DFT results

compound, space group, case, theory, remark, result
beta-gallium oxide, -, "Ga-site Zr, q = +1 defects on Ga(oct) sites at 1E20/cm³, excl. free-carrier scattering, directional avg.", HSE06 (partly with r2SCAN force constants) + T-matrix and Boltzmann transport, the same calculation in r2SCAN missed its lab check on dopants that give free carriers, κ_lat at 300 K with the defects modeled as pure mass disorder 16.1 W/m·K
gaseous GaMe3(CO), -, -, PBE0-D3(BJ), -, "r_min(Ga–C), centre to ligand 1.974 angstrom; longest Ga-C bond length, centre to ligand 2.413 angstrom; IAO charge on the central Ga 0.79 e; q(Ga) of the central atom from Bader analysis 1.33 e"
uncovered W(110) surface, -, "reaction WF6 → WF5* + F* (dissociative adsorption), periodic surface cell, 1.13 nm²", transition-state theory on rev-vdW-DF2//r2SCAN+rVV10, r2SCAN+rVV10 missed its lab check on barriers; a barrierless path may exist, "base-10 logarithm of the rate constant (s⁻¹) at 100 °C, with the adsorbed state as the initial state 11.2; base-10 logarithm of the rate constant (s⁻¹) at 200 °C, with the adsorbed state as the initial state 11.4; base-10 logarithm of the rate constant (s⁻¹) at 300 °C, with the adsorbed state as the initial state 11.5; base-10 logarithm of the rate constant (s⁻¹) at 400 °C, with the adsorbed state as the initial state 11.6"
single-layer GeSe with the SnS-type structure, -, "-1% in-plane biaxial strain, relaxed starting from a polar phase", r2SCAN, not checked against measurements, VBM relative to the vacuum level above -5.022 eV; E_CBM w.r.t. the vacuum above the top surface -3.380 eV
isolated slab with 5 metal-atom layers built from bulk P21/c ZrO2 in the (111) orientation, -, "NH groups replacing surface oxygen one for one, 2 per 49 Å² on each face", one-shot HSE06 on r2SCAN+rVV10 orbitals and geometries, not checked against measurements; sensitive to the arrangement of H; the k-mesh can miss a band edge, "χ (bulk CBM, two-surface average) 1.71 eV"
Ta-substituted anatase TiO2 with 4 of the Ti atoms replaced and 1 removed in every 16 formula units, -, "most stable ordering identified (P-4m2), optimized at zero stress, undistorted anatase axes labeled so that a ≤ b, single-domain state at 0 K and fixed strain", r2SCAN+rVV10 with PBEsol's Born charges and ε∞, this method missed its lab check; functionals disagree on whether it's polar, "large-signal εr (E ∥ b, ±1 MV/cm) 87.6; b-axis polarization induced by an electric field of 1 MV/cm 7.67 μC cm⁻²; stored energy density at 1 MV/cm along the b axis 3.46 J/cm³"
diamond cubic Si, Fd-3m, "Co on Si's site, charge 0, spin 1/2, about C3v symmetry, nucleus: Si with 4 Si at 2.35 to 2.38 Å, 3.81 Å from the atom with the most spin, mean of 6 alike", HSE06, not fully relaxed; may be spin-contaminated, local spin population from Voronoi analysis -0.023 electrons; atomic p spin population ρp (PAW sphere) -0.009 electrons; integrated d spin density inside the atomic PAW sphere -0.001 electrons
clean TiN (100) facet, -, "reaction MoCp2H2 → MoH2(C5H5)* + C5H5* (MoCp2H2 = bis(cyclopentadienyl)dihydridomolybdenum), simulation cell cross-section 1.16 nm²", r2SCAN+rVV10, this method missed its lab check on barriers; a higher saddle may lie on the way; crowded by its periodic images, transition-state energy relative to the separated reactants -2.08 eV
O-site F in amorphous Ga-Zn mixed oxide ([Ga]:[Zn] = 1:5), -, "4-fold O site, pre-defect Zn–O distances 1.96/2.00/2.02/2.03 Å", HSE06, "a learned potential made the glass; not checked against measurements; one site in one model; the ion has left its site, so it's more like an interstitial near a neutral vacancy", (1+/1-) level's depth below the conduction band minimum -0.54 eV
interstitial H in amorphous In-Ga-Zn oxide (In:Ga:Zn = 2:3:1), -, "charge +1, as a hydroxyl whose O is bonded to Ga at 1.85 Å, In at 2.21 Å, with the next O 1.71 Å from H", r2SCAN, a learned potential made the glass; this method's wavenumbers just missed their lab check, harmonic O-H stretching frequency 3051 cm⁻¹; O–H bond length 1.000 angstrom; Bader atomic charge of H 0.63 e
β-Si3N4(0001) with 6.0 × 10¹⁴ cm⁻² OH and 6.0 × 10¹⁴ cm⁻² NH, -, "reaction O-H* + Ru(EtCp)2 → O-Ru(EtCp)* + EtCpH (Ru(EtCp)2 = bis(ethylcyclopentadienyl)ruthenium) at a full inhibitor layer of bis(dimethylamino)dimethylsilane (bound by SiMe2(NMe2)2 + H* → SiC4H12N* + C2H7N; 2.0 per nm²), less one molecule per cell,, 10 Pa gas pressure, 1.50 nm² cell", transition-state theory on rev-vdW-DF2//r2SCAN+rVV10, "not checked against measurements; from a constrained structure, not a true saddle; the slab has a lower form; with estimated vibrations", "lg(r_net / s⁻¹) per site, competing pathways excluded, T = 150 °C -15.4; lg(r_net / s⁻¹) per site, competing pathways excluded, T = 250 °C -11.5; lg(r_net / s⁻¹) per site, competing pathways excluded, T = 350 °C -8.8"
amorphous InGaZnO4 with a low mass density of 4.75 g cm⁻³, -, "O atom (bonded to 3 Ga at 1.89 to 1.92 Å), defect-free, melt-quenched sample 8", LAK on r2SCAN geometries, such values missed their lab check; a learned potential made the glass, ¹⁷O NMR quadrupolar coupling parameter C_Q 6.01 MHz
"TiI4 on H-precovered Ru(0001) at one monolayer, H in fcc hollows", -, "undissociated, 0.99 molecules/nm²", r2SCAN+rVV10, -, shortest nonbonded I···Ru distance between adsorbate I and surface Ru 4.02 angstrom; maximum change in I–Ti bond length upon adsorption 0.006 angstrom
unsupported 8-cation-layer (101) slab cleaved from ferroelectric o-HfO2 (Pca21), -, "polar axis along c, N substituted for O on the positive face and F for O on the negative face, 1 of each per 36 Å² cell", r2SCAN on r2SCAN+rVV10 geometries, not checked against measurements, "specific surface energy (mean of both faces, relative to the crystal and free HF and NH3 and H2O at 0 K) 2.00 J m⁻²; energy relative to the bulk monoclinic (P21/c) phase and free HF and NH3 and H2O at 0 K 628.7 meV per cation; energy of the parent bulk crystal relative to the bulk monoclinic (P21/c) phase 61.7 meV per cation; energy change from the bare film (per pair of charges put on the faces, taking up HF and NH3 and giving off H2O, negative if favorable) -0.461 eV; vacuum-level shift on going from the negatively to the positively polarised face -0.74 eV"
Rh growth on Rh(111) by thermal ALD with alternating pulses of Rh(C2H4)2(acac) and N2H4, -, "doses: 10 Pa for 2 s then 100 Pa for 10 s, with 5 s purges, acac: acetylacetonate", a mean-field microkinetic model on rev-vdW-DF2 (worse than guessing on published processes), "this model missed its lab check; the model has no sink for the precursor's carbon, so any that stays limits growth; self-limited growth", net Rh GPC at 300 °C 2.6 atoms/nm²; net Rh GPC at 400 °C 3.3 atoms/nm²
gaseous InH3(OMe2), -, name: (dimethyl ether)trihydridoindium, ωB97X-D3(BJ), -, Hirshfeld charge on In 0.31 e; Hirshfeld charge per terminal H on the central In atom -0.17 e; Hirshfeld charge on the dimethyl ether ligand 0.20 e
quartz (silica), P3_221, "pair made of interstitial O and Si-site Hf, charge -1, spin 1/2, about C1 symmetry, nucleus: O with 1 Si at 1.79 Å, 1 Hf at 2.04 Å and 1 O at 2.05 Å, part of the defect and with the most spin", r2SCAN on HSE06 geometries, in a test radical the isotropic part was over 25% off the all-electron value, "¹⁷O isotropic hyperfine coupling constant -64.0 MHz; oxygen-17 anisotropic hyperfine constant b, defined by A∥ = a + 2b -93.3 MHz"
cuprite cuprous oxide, -, "Cu-site Zn, most stable configuration of each charge state", r2SCAN, not checked against measurements, "relaxation volume for q = -1, EF at the VBM 3.0 Å3; ΔV_rel (q = -1, EF = EC) 0.1 Å3; minimum dE_f/dε over defect orientations for biaxial tensile strain in the (001) plane, q = -1, EF at the VBM -31 meV/%; (dE_f/dε_∥)_max over orientations, (001) biaxial strain, tension positive, q = -1, EF = E_VBM 7 meV/%; lowest slope of formation energy vs. tensile strain among defect orientations, uniaxial stress along [110], charge -1, Fermi level at the valence band maximum -17 meV/%; upper limit over orientations of the formation energy vs. tensile strain slope, uniaxial stress along [110], charge -1, Fermi energy at the valence band edge 5 meV/%"
"hydroxylated MgO(111), with 13.1 bridging OH per nm²", -, "band of the O-H stretch of OH bonded to three Mg (6 modes per cell) at the reacting site before the step O-H* + MoO2Cl2 → O-MoO2Cl* + HCl, supercell cross-section 0.9 nm²", r2SCAN+rVV10, such values missed their lab check in r2SCAN+rVV10, minimum harmonic wavenumber among the band's modes 3899 cm⁻¹; harmonic wave number of the uppermost mode in the band 3904 cm⁻¹
5-layer stack of WSe2 in AbA CaC AbA CaC AcA stacking, -, "bottom-up stacking notation, uppercase anions", optB86b-vdW, not checked against measurements, in-plane lattice constant held at the single-layer value 3.297 angstrom; interlayer binding energy Eb per interface 24.98 meV/Å^2; potential step ΔV (upper minus lower vacuum) 50.7 mV; 2D electric polarization along the upward surface normal 0.449 pC/m
orthorhombic La4C2Br5, Immm, "relaxed using the r2SCAN functional, a the shortest axis and c the longest", HSE06 + Boltzmann transport with a constant relaxation time, "the same calculation in r2SCAN missed its lab check on Hall coefficients for a constant mean free path; without dispersion, so weakly bound layers or chains may lie too far apart; a component's sign depends on the scattering that is assumed; may not be converged; so anisotropic that a polycrystal's value can lie far from the mean; numerically unsure, as it hardly conducts in one direction", "ordinary RH at 295 K (H ∥ a, low-field limit, negative if electron-like) -75.1 ×10⁻¹⁰ m³/C; weak-field ordinary Hall coefficient at 295 K with the magnetic field along the b axis -17.8 ×10⁻¹⁰ m³/C; ordinary part of the weak-field Hall coefficient at 295 K for H//c (RH < 0 if electron-like) -23.4 ×10⁻¹⁰ m³/C; low-field ordinary Hall constant at 295 K, averaged over field directions (positive if hole-like) -38.8 ×10⁻¹⁰ m³/C"
a shorted capacitor of polar (Pca21) Hf0.5Zr0.5O2 (001) between W(110) electrodes, -, "8 cation planes thick, ordered alloy, bcc W strained to fit the film, abrupt single-domain model, polarization counted from cubic fluorite, with 1/2 O removed for each outermost cation at its top interface, polarized away from the top interface, planes counted from the interface that the polarization points away from", r2SCAN+rVV10, not checked against measurements, electronic density of states D(EF) in cation layer 1 0.22 per eV per cation; electronic density of states D(EF) in cation layer 2 0.0089 per eV per cation; electronic density of states D(EF) in cation layer 3 0.00054 per eV per cation; electronic density of states D(EF) in cation layer 4 5.4e-05 per eV per cation; electronic density of states D(EF) in cation layer 5 5e-05 per eV per cation; electronic density of states D(EF) in cation layer 6 0.00056 per eV per cation
OSG network (SiCOH) of composition Si22C22O33H66 with as many CH3 groups as silicon atoms, -, "reaction Si-CH3 + HF → Si-F + CH4 of one molecule with one Si-CH3 bond, one site picked for a low-lying TS, d(Si–C) = 1.85 Å, attacked Si bound to 2 O + 2 C, leaving C to 3 H + 1 Si, ∠Si–C–X = 111°, 111°, 113°", transition-state theory on r2SCAN+rVV10, not checked against measurements; the glass is a bond-switching model; no tunnelling or back reaction, "log10 of the pre-exponential factor in s⁻¹ at 900 °C, including the zero-point contribution 12.5"
amorphous In-Ga-Zn oxide (In:Ga:Zn = 5:1:6), -, "In atom (neighbours O at 2.06, 2.12, 2.15, 2.17, 2.17 and 2.27 Å; nearest metal In at 3.11 Å; 3.91 Å from the defect) at an O vacancy (charge +1; the missing O was bonded to 1 In and 3 Zn; nearest metals Zn at 1.8 Å, In at 2.0 Å, Zn at 2.5 Å, Zn at 2.8 Å and Zn at 3.7 Å)", LAK on r2SCAN geometries, a learned potential made the glass; it may ionize in a larger cell; this form is never the stable one in HSE06, s-orbital spin population in the atom's PAW sphere 0.001 electrons; p-electron spin moment of the atom within its PAW sphere 0.001 electrons; on-site d spin population (PAW sphere) 0.001 electrons